Computed values

β-salt of tartar (C2/c, monoclinic), +1.5% uniaxial strain along [010] by r2SCAN => distance from O to its farthest first-shell neighbor 1.298 angstrom, mean ε_trans -0.564 %
W2MoO9 (Cmmm) by PBEsol => distance from O to its farthest first-shell neighbor 1.904 angstrom
orthorhombic SnSi2O6 (C222, orthorhombic), -1% uniaxial strain along [010] by LDA => distance from O to its farthest first-shell neighbor 1.604 angstrom, mean ε_trans 0.329 %
monoclinic BIT (Bi4Ti3O12) (C2/m, monoclinic), +1.6% biaxial strain in the (001) plane by PBE => distance from O to its farthest first-shell neighbor 2.898 angstrom, strain component in the direction normal to (001) -1.055 %
clinoenstatite (magnesium metasilicate) (P2_1/c, monoclinic), -0.8% biaxial strain in the (010) plane by r2SCAN => distance from O to its farthest first-shell neighbor 1.679 angstrom, strain component in the direction normal to (010) 0.621 %
Li2VCrO4 (C2/m), -3% uniaxial strain along [001] by PBE => distance from O to its farthest first-shell neighbor 2.136 angstrom, mean ε_trans 0.601 %
monoclinic HfNbIr2O8 (C2/m, monoclinic), +1% uniaxial strain along [001] by PBE => distance from O to its farthest first-shell neighbor 2.109 angstrom, mean ε_trans -0.425 %
monoclinic ordered Mg0.25Zn0.75O (Cc, monoclinic), -3% biaxial strain in the (001) plane by r2SCAN => distance from O to its farthest first-shell neighbor 1.984 angstrom, strain component in the direction normal to (001) 3.379 %
orthorhombic NbOS (Cmmm, orthorhombic), at 6 GPa by PBE => distance from O to its farthest first-shell neighbor 2.077 angstrom, ΔV/V -3.477 %
orthorhombic BaSrRu2O6 (Amm2, orthorhombic), +1% uniaxial strain along [100] by PBE => distance from O to its farthest first-shell neighbor 2.069 angstrom, mean ε_trans -0.320 %
GeSi3O8 (Pmmm), +2.4% biaxial strain in the (001) plane by PBEsol => distance from O to its farthest first-shell neighbor 1.896 angstrom, strain component in the direction normal to (001) -0.670 %
monoclinic TaVO5 (P2/m, monoclinic), at 2.5 GPa by r2SCAN => distance from O to its farthest first-shell neighbor 2.092 angstrom, ΔV/V -2.552 %
monoclinic ordered Hf0.5Zr0.5O2 (P2_1, monoclinic), -2.4% biaxial strain in the (001) plane by PBEsol => distance from O to its farthest first-shell neighbor 2.262 angstrom, strain component in the direction normal to (001) 2.525 %
monoclinic SrAl6HfO12 (C2, monoclinic), -1.5% biaxial strain in the (001) plane by PBE => distance from O to its farthest first-shell neighbor 1.834 angstrom, strain component in the direction normal to (001) 0.351 %
monoclinic rubidium hydroxide (RbOH) (P2_1/m, monoclinic), +0.8% biaxial strain in the (001) plane by PBE => distance from O to its farthest first-shell neighbor 0.973 angstrom
SnGe2SiO8 (C2/m), +1% biaxial strain in the (001) plane by r2SCAN => distance from O to its farthest first-shell neighbor 2.042 angstrom, strain component in the direction normal to (001) -1.009 %
CrVO4-type PVO4 (Cmcm) by r2SCAN => distance from O to its farthest first-shell neighbor 1.560 angstrom
B-diniobium pentoxide, -1.6% uniaxial strain along [010] by PBEsol => distance from O to its farthest first-shell neighbor 2.197 angstrom, mean ε_trans 0.447 %
LaLuO3 (P21/m), -1% biaxial strain in the (001) plane by PBEsol => distance from O to its farthest first-shell neighbor 2.453 angstrom, strain component in the direction normal to (001) 1.287 %
orthorhombic ordered W0.5Mo0.5O3 (Pmc2_1, orthorhombic), +1.5% biaxial strain in the (001) plane by rev-vdW-DF2 => distance from O to its farthest first-shell neighbor 2.101 angstrom, strain component in the direction normal to (001) -2.172 %
SrPbZr2O6 (Pmm2), -0.8% biaxial strain in the (010) plane by PBE => distance from O to its farthest first-shell neighbor 2.146 angstrom, strain component in the direction normal to (010) 0.533 %
O'3-sodium nickel dioxide (C2/m, monoclinic), -1.2% biaxial strain in the (001) plane by r2SCAN => distance from O to its farthest first-shell neighbor 1.892 angstrom, strain component in the direction normal to (001) 0.769 %
Hf2TaGeO8 (Pmm2), at 6 GPa by PBEsol => distance from O to its farthest first-shell neighbor 2.618 angstrom, ΔV/V -3.124 %
orthorhombic PIN (Pb2InNbO6) (Amm2, orthorhombic), +1% biaxial strain in the (100) plane by PBE => distance from O to its farthest first-shell neighbor 2.701 angstrom, strain component in the direction normal to (100) -0.726 %
orthorhombic lanthanum dititanate (Cmc2_1, orthorhombic) by PBE => distance from O to its farthest first-shell neighbor 1.996 angstrom
CdSnZn2O4 (Imm2) by PBE+D3(BJ) => distance from O to its farthest first-shell neighbor 2.256 angstrom
orthorhombic perovskite yttrium orthoscandate, +3% biaxial strain in the (001) plane by PBE => distance from O to its farthest first-shell neighbor 2.521 angstrom, strain component in the direction normal to (001) -2.330 %
monoclinic TaNbO5 (Pm, monoclinic), -3% uniaxial strain along [001] by PBE => distance from O to its farthest first-shell neighbor 2.150 angstrom, mean ε_trans 1.060 %
monoclinic GaAlO3 (C2/m, monoclinic), +0.8% uniaxial strain along [100] by PBEsol => distance from O to its farthest first-shell neighbor 2.064 angstrom, mean ε_trans -0.230 %
orthorhombic Ga2SiO5 (Pnnm, orthorhombic), -0.5% biaxial strain in the (010) plane by PBE => distance from O to its farthest first-shell neighbor 1.907 angstrom, strain component in the direction normal to (010) 0.417 %
HfZr2O6 (Immm), at 4 GPa by PBEsol => distance from O to its farthest first-shell neighbor 2.185 angstrom, ΔV/V -1.475 %
orthorhombic SnPbZrTiO6 (Imm2, orthorhombic), -2.4% biaxial strain in the (001) plane by r2SCAN => distance from O to its farthest first-shell neighbor 2.084 angstrom, strain component in the direction normal to (001) 7.074 %